formula; symmetry; theory; remark; result
Rh2Bi2SeS; P21; PBEsol; doubtful; "direction-averaged optical dielectric constant 31.42; static refractive index n(0) averaged over directions 5.606"
YbNi4Au; F-43m; PBEsol; without LO-TO splitting; top zone-centre optical mode 326 cm-1